First-principles data

HSE predicts that N in place of Ge or Si at the interface of SiO2 on Si0.5Ge0.5(001) (1.62×10¹⁴ per cm²) (remark: another sort of site lies lower; a lone dopant may differ; an idealized interface; this method failed its lab check) has a segregation energy E$_{seg}$ from the Si$_{0.5}$Ge$_{0.5}$ interior of -1.50 eV and an upward shift of the SiO$_{2}$ band edges relative to those of Si$_{0.5}$Ge$_{0.5}$ caused by the dopant of -0.07 eV. r²SCAN predicts that substitutional Sn on the Ge/Si site at the PtSi(110)/Si$_{0.5}$Ge$_{0.5}$(111) interface (at a coverage of 1.25 × 10¹⁴ atoms cm⁻²) (remark: an idealized interface; this method failed its lab check) has a segregation energy E$_{seg}$ from the Si$_{0.5}$Ge$_{0.5}$ interior of -0.40 eV, a segregation energy E$_{seg}$ from the PtSi interior of -0.76 eV and a partition energy E$_{part}$ (in PtSi − in Si$_{0.5}$Ge$_{0.5}$) of 0.36 eV. HSE predicts that CoSi$_{2}$(001) contact to Si(001) with Co at half-monolayer coverage and germanium substituted for silicon at the interface (at a coverage of 1.69 × 10¹⁴ atoms cm⁻²) (remark: the contact is strongly strained; an idealized interface; the same calculation in r2SCAN failed its lab check) has a ΔE$_{seg}$ (bulk Si → interface) of -0.02 eV, a segregation energy E$_{seg}$ from the CoSi$_{2}$ interior of -0.61 eV and a partitioning energy (bulk CoSi$_{2}$ minus bulk Si) of 0.59 eV. HSE gives Si(110)/NiSi$_{2}$(110) heterointerface with As atoms occupying Si sites (at a coverage of 1.59 × 10¹⁴ atoms cm⁻²) (remark: a nearly equal site gives another shift; an idealized interface; the same calculation in r2SCAN failed its lab check) a ΔE$_{seg}$ (bulk Si → interface) of -0.61 eV, a segregation energy E$_{seg}$ from the NiSi$_{2}$ interior of -0.76 eV, a partitioning energy (bulk NiSi$_{2}$ minus bulk Si) of 0.15 eV and a Schottky barrier height change for electrons relative to the clean interface of -0.32 eV. HSE gives fluorine interstitial at the interface between CoSi$_{2}$(001) and Si$_{0.5}$Ge$_{0.5}$(001) (at a coverage of 1.62 × 10¹⁴ atoms cm⁻²) (remark: another sort of site lies lower; the contact is strongly strained; a lone dopant may differ; an idealized interface; the same calculation in r2SCAN failed its lab check) a segregation energy E$_{seg}$ from the Si$_{0.5}$Ge$_{0.5}$ interior of -1.35 eV, a segregation energy E$_{seg}$ from the CoSi$_{2}$ interior of -1.99 eV and a partition energy E$_{part}$ (in CoSi$_{2}$ − in Si$_{0.5}$Ge$_{0.5}$) of 0.65 eV. r²SCAN predicts that the Ge/Si$_{0.25}$Ge$_{0.75}$(001) heterojunction with an interfacial Ge or Si atom replaced by B (at a coverage of 1.59 × 10¹⁴ atoms cm⁻²) (remark: the alloy is an ordered stand-in) has a segregation energy E$_{seg}$ from the Si$_{0.25}$Ge$_{0.75}$ interior of -0.08 eV, a ΔE$_{seg}$ (bulk Ge → interface) of 0.02 eV and a partitioning energy (bulk Ge minus bulk Si$_{0.25}$Ge$_{0.75}$) of -0.10 eV. r²SCAN predicts that O as an interstitial at the interface of TiSi(111) on Si(001) (1.12×10¹⁴ per cm²) (remark: another sort of site lies lower; an idealized interface; this method failed its lab check) has a ΔE$_{seg}$ (bulk Si → interface) of -0.79 eV, a segregation energy E$_{seg}$ from the TiSi interior of -1.99 eV, a partitioning energy (bulk TiSi minus bulk Si) of 1.20 eV and a Schottky barrier height change for electrons relative to the clean interface of 0.01 eV. r²SCAN predicts that Zr in place of Ti at the interface of C49-TiSi2(021) on Si(110) (1.19×10¹⁴ per cm²) (remark: the contact is strongly strained; an idealized interface; this method failed its lab check) has a difference in dopant formation energy, interface minus bulk C49-TiSi$_{2}$ of -0.64 eV. r²SCAN predicts that Se in place of Ge or Si at the interface of Si0.5Ge0.5 on Si(110) (1.19×10¹⁴ per cm²) (remark: the alloy is an ordered stand-in) has a ΔE$_{seg}$ (bulk Si → interface) of -0.03 eV, a segregation energy E$_{seg}$ from the Si$_{0.5}$Ge$_{0.5}$ interior of 0.00 eV and a partitioning energy (bulk Si$_{0.5}$Ge$_{0.5}$ minus bulk Si) of -0.04 eV. r²SCAN predicts that S in place of Ge or Si at the interface of Si0.5Ge0.5 on Si(001) (1.69×10¹⁴ per cm²) (remark: the alloy is an ordered stand-in) has a ΔE$_{seg}$ (bulk Si → interface) of -0.03 eV, a segregation energy E$_{seg}$ from the Si$_{0.5}$Ge$_{0.5}$ interior of -0.04 eV and a partitioning energy (bulk Si$_{0.5}$Ge$_{0.5}$ minus bulk Si) of 0.02 eV. r²SCAN predicts that Sn in place of Si at the interface of NiSi2(111) on Si(111), type A (0.49×10¹⁴ per cm²) (remark: an idealized interface; this method failed its lab check) has a ΔE$_{seg}$ (bulk Si → interface) of -0.06 eV, a segregation energy E$_{seg}$ from the NiSi$_{2}$ interior of -0.68 eV and a Schottky barrier height change for electrons relative to the clean interface of -0.02 eV. r²SCAN gives a substitutional C impurity (As or P site) at the In$_{0.5}$Ga$_{0.5}$P/GaAs(001) interface (at a coverage of 0.78 × 10¹⁴ atoms cm⁻²) a segregation energy E$_{seg}$ from the GaAs interior of 0.00 eV and a segregation energy E$_{seg}$ from the In$_{0.5}$Ga$_{0.5}$P interior of -0.22 eV. r²SCAN gives Mg in place of Ga at the interface of Pt(110) on β-Ga2O3(100) (0.94×10¹⁴ per cm²) (remark: the reference site may not be converged; an idealized interface; this method failed its lab check on Si and Ge) an interface segregation energy, referenced to the dopant in bulk β-Ga$_{2}$O$_{3}$ of -0.88 eV. r²SCAN gives a substitutional B impurity (Ge or Si site) at the Ge-on-Si(110) interface (at a coverage of 0.8 × 10¹⁴ atoms cm⁻²) a ΔE$_{seg}$ (bulk Si → interface) of -0.30 eV and a ΔE$_{seg}$ (bulk Ge → interface) of 0.10 eV. HSE predicts that Y$_{3}$Si$_{5}$(0001)/Si(111) interface with Bi substituted for Si (at a coverage of 1.3 × 10¹⁴ atoms cm⁻²) (remark: a lone dopant may differ; an idealized interface; the same calculation in r2SCAN failed its lab check) has a ΔE$_{seg}$ (bulk Si → interface) of -0.79 eV, a segregation energy E$_{seg}$ from the Y$_{3}$Si$_{5}$ interior of 0.58 eV, a partitioning energy (bulk Y$_{3}$Si$_{5}$ minus bulk Si) of -1.38 eV and a Schottky barrier height change for electrons relative to the clean interface of -0.12 eV. r²SCAN predicts that NiGe(212)/Ge(001) interface with B substituted for Ge (at a coverage of 1.55 × 10¹⁴ atoms cm⁻²) (remark: the contact is strongly strained; an idealized interface; this method failed its lab check) has a ΔE$_{seg}$ (bulk Ge → interface) of -0.36 eV, a segregation energy E$_{seg}$ from the NiGe interior of -0.60 eV and a partitioning energy (bulk NiGe minus bulk Ge) of 0.24 eV. r²SCAN gives Ge_Ga substitutional defect at the TiN(111)/GaN(10-10) heterointerface (at a coverage of 3.03 × 10¹⁴ atoms cm⁻²) (remark: a nearly equal site gives another shift; the reference site may not be converged; a lone dopant may differ; an idealized interface; this method failed its lab check on Si and Ge) a segregation energy E$_{seg}$ from the GaN interior of -1.82 eV. r²SCAN predicts that TiGe$_{2}$(010)/Ge(001) interface with Pt substituted for Ti (at a coverage of 1.24 × 10¹⁴ atoms cm⁻²) (remark: another sort of site lies lower; the contact is strongly strained; an idealized interface; this method failed its lab check) has a segregation energy E$_{seg}$ from the TiGe$_{2}$ interior of -1.81 eV. HSE predicts that the Ge/Si$_{0.25}$Ge$_{0.75}$(001) heterojunction with an interfacial Ge or Si atom replaced by P (at a coverage of 1.59 × 10¹⁴ atoms cm⁻²) (remark: the alloy is an ordered stand-in) has a segregation energy E$_{seg}$ from the Si$_{0.25}$Ge$_{0.75}$ interior of -0.01 eV, a ΔE$_{seg}$ (bulk Ge → interface) of -0.08 eV and a partitioning energy (bulk Ge minus bulk Si$_{0.25}$Ge$_{0.75}$) of 0.07 eV. r²SCAN predicts that N segregated on the Si site at the C49-TiSi$_{2}$(021)/Si(110) contact interface (at a coverage of 1.19 × 10¹⁴ atoms cm⁻²) (remark: another sort of site lies lower; the contact is strongly strained; the reference site may not be converged; a lone dopant may differ; an idealized interface; this method failed its lab check) has a ΔE$_{seg}$ (bulk Si → interface) of -2.09 eV, a difference in dopant formation energy, interface minus bulk C49-TiSi$_{2}$ of -1.94 eV and a ΔE$_{partition}$ (Si → C49-TiSi$_{2}$) of -0.15 eV. r²SCAN gives a substitutional Bi impurity (Ge or Si site) at the Ge-on-Si(110) interface (at a coverage of 0.8 × 10¹⁴ atoms cm⁻²) a ΔE$_{seg}$ (bulk Si → interface) of -0.04 eV and a ΔE$_{seg}$ (bulk Ge → interface) of 0.00 eV. r²SCAN predicts that Ti$_{5}$Si$_{3}$(10-11)/Si(001) interface with Y substituted for Ti (at a coverage of 0.56 × 10¹⁴ atoms cm⁻²) (remark: the contact is strongly strained; an idealized interface; this method failed its lab check) has a segregation energy E$_{seg}$ from the Ti$_{5}$Si$_{3}$ interior of -1.41 eV. r²SCAN predicts that WSi$_{2}$(110)/Si(001) interface with Ge substituted for Si (at a coverage of 1.12 × 10¹⁴ atoms cm⁻²) (remark: an idealized interface; this method failed its lab check) has a ΔE$_{seg}$ (bulk Si → interface) of -0.11 eV, a segregation energy E$_{seg}$ from the WSi$_{2}$ interior of -0.87 eV, a partitioning energy (bulk WSi$_{2}$ minus bulk Si) of 0.76 eV and a Schottky barrier height change for electrons relative to the clean interface of -0.01 eV. r²SCAN gives Si_Ge at the GeO$_{2}$/Ge(001) heterointerface (at a coverage of 0.78 × 10¹⁴ atoms cm⁻²) (remark: an idealized interface; this method failed its lab check) a ΔE$_{seg}$ (bulk Ge → interface) of -3.84 eV and an electron potential energy step due to the dopant, GeO$_{2}$ side minus Ge side of 0.00 eV. r²SCAN predicts that P in place of Si at the interface of SiO2 on Si(001), abrupt model (0.84×10¹⁴ per cm²) (remark: an idealized interface; this method failed its lab check) has a ΔE$_{seg}$ (bulk Si → interface) of -0.30 eV. r²SCAN gives As_Ge or As_Si at the Si$_{0.5}$Ge$_{0.5}$/Si(001) interface (at a coverage of 0.84 × 10¹⁴ atoms cm⁻²) (remark: the alloy is an ordered stand-in) a ΔE$_{seg}$ (bulk Si → interface) of 0.01 eV and a segregation energy E$_{seg}$ from the Si$_{0.5}$Ge$_{0.5}$ interior of -0.06 eV. HSE predicts that Pb_Ge or Pb_Si at the Si$_{0.75}$Ge$_{0.25}$/Si(001) interface (at a coverage of 1.69 × 10¹⁴ atoms cm⁻²) (remark: the alloy is an ordered stand-in) has a ΔE$_{seg}$ (bulk Si → interface) of -0.03 eV, a segregation energy E$_{seg}$ from the Si$_{0.75}$Ge$_{0.25}$ interior of -0.01 eV, a partitioning energy (bulk Si$_{0.75}$Ge$_{0.25}$ minus bulk Si) of -0.02 eV and a change in ΔE$_{v}$ and ΔE$_{c}$ (Si$_{0.75}$Ge$_{0.25}$ − Si) of 0.00 eV. r²SCAN predicts that TiSi(101)/Si(001) interface with Hf substituted for Ti (at a coverage of 0.84 × 10¹⁴ atoms cm⁻²) (remark: an idealized interface; this method failed its lab check) has a segregation energy E$_{seg}$ from the TiSi interior of -0.02 eV and a Schottky barrier height change for electrons relative to the clean interface of 0.00 eV. r²SCAN gives Ga in place of Si at the interface of SiO2 on Si(001), graded model (1.69×10¹⁴ per cm²) (remark: an idealized interface; this method failed its lab check) a ΔE$_{seg}$ (bulk Si → interface) of -0.09 eV. r²SCAN predicts that Ti substituting for Ni at the NiGe(001)/Ge(001) interface (at a coverage of 1.03 × 10¹⁴ atoms cm⁻²) (remark: the contact is strongly strained; an idealized interface; this method failed its lab check) has a segregation energy E$_{seg}$ from the NiGe interior of -1.18 eV. HSE gives interfacial Sb occupying the As site at the Pt(001)/GaAs(001) contact (at a coverage of 1.56 × 10¹⁴ atoms cm⁻²) (remark: an idealized interface; the same calculation in r2SCAN failed its lab check on Si and Ge) a segregation energy E$_{seg}$ from the GaAs interior of -0.36 eV. r²SCAN predicts that ZrSi$_{2}$(010)/Si(001) interface with P substituted for Si (at a coverage of 0.42 × 10¹⁴ atoms cm⁻²) (remark: the contact is strongly strained; an idealized interface; this method failed its lab check) has a ΔE$_{seg}$ (bulk Si → interface) of -0.61 eV and a segregation energy E$_{seg}$ from the ZrSi$_{2}$ interior of -0.04 eV.